We ran detailed balance with unit sticking on r²SCAN+rVV10//rev-vdW-DF2 on HCN(ads) on NbSi<sub>2</sub>(10-12) with Si termination (remark: the same calculation in rev-vdW-DF2 missed its lab check on binding energies) and found that its log10 of the desorption rate constant in s⁻¹ (200 °C) is -6.4, its log10 of the desorption rate constant in s⁻¹ (300 °C) is -2.3 and its log10 of the desorption rate constant in s⁻¹ (400 °C) is 0.6.
When one impact of a neutral 6.8 eV Xe atom on bare Pt(111) (incident at 45° from the normal, on a line that passes 1.59 Å from Pt at the top and 1.69 Å from Pt at the top, slab at 0 K, depths below the host's highest atom, negative above it) is calculated with r²SCAN molecular dynamics (remark: one trajectory, not a mean), the gain in potential energy (at 395.2 fs) is 0.96 eV.
When the Mo_Si substitutional defect at the (011) twin boundary in C54-type TiSi<sub>2</sub> (most stable site, one solute atom per 1.13 nm², with a the shortest axis and c the longest) is calculated with r2SCAN, the shortest Mo-Si distance from the solute is 2.45 Å, the shortest Mo-Ti distance from the solute is 2.55 Å, the Bader charge of the Mo solute is -0.16 e and the Voronoi volume of the Mo solute is 14.3 Å³.
We ran optB88-vdW//rev-vdW-DF2 on dissociation of adsorbed CH<sub>2</sub>NC into adsorbed CHNC and an adsorbed H atom on Ni-terminated δ-Ni<sub>2</sub>Si(100) (axes b < a < c) (remark: not checked against measurements) and found that its reaction energy (each species adsorbed separately) is 0.60 eV.
When a vacancy of O at the 180° domain wall on (100) in polar orthorhombic (Pca21) Hf0.5Zr0.5O2 (with the tetragonal pattern kept and the polar layers in register, cations ordered in planes that alternate along c, charge 0, defect at (0.25, 0.25, 0.25) of the non-polar parent's cell, 4-fold O site, one defect per 51 Å² of wall) is calculated with r²SCAN+rVV10 (remark: not checked against measurements; the fixed cell favours places midway through a step), the binding energy to the wall (positive if they attract) is 0.015 eV.
We ran HSE06 on r²SCAN geometries on an O atom (bonded to 2 In and 1 Ga; to 2 In, 1 Ga and 1 Zn without the defect; 3.24 Å from the defect) at an O vacancy (charge +2; the missing O was bonded to 1 In and 3 Zn; nearest metals Zn at 1.9 Å, Zn at 2.1 Å, In at 2.6 Å, Zn at 2.9 Å and Ga at 3.3 Å) in amorphous InGaZnO4 (cooled at 270 K/ps) (remark: such values missed their lab check; a learned potential made the glass; includes a lasting rearrangement of the glass) and found that its quadrupole coupling C_Q of ¹⁷O is 3.06 MHz.
We ran r²SCAN ΔSCF on an In vacancy defect paired with a Sn atom occupying an In lattice site in bixbyite In<sub>2</sub>O<sub>3</sub> (charge -2, on the In site with 6 O at 2.18 Å and the In site with 6 O at 2.13 to 2.23 Å, atom: O with 3 In at 2.04 to 2.12 Å, 2.5 Å from the defect) (remark: such values missed their lab check) and found that its core-level O 1s binding-energy shift (relative to the perfect crystal) is -1.51 eV, its initial-state part of the O 1s shift (relative to the perfect crystal) is -1.61 eV and its final-state (screening) part of the O 1s shift (relative to the perfect crystal) is 0.10 eV.
When substitutional N at the O site in amorphous Al<sub>2</sub>O<sub>3</sub> between two Mo(110) electrodes (1.1 Å from the electrode's outer plane at interface 1, at a site bonded to 1 Al + 3 Mo, 8.9×10¹³ per cm²) is calculated with r2SCAN (remark: one site in one model), the number of Bader electrons that the electrode gains from the defect is -0.26, the length of the N atom's shortest bond, to Al is 1.84 Å and the Bader charge of the N atom is -1.60 e.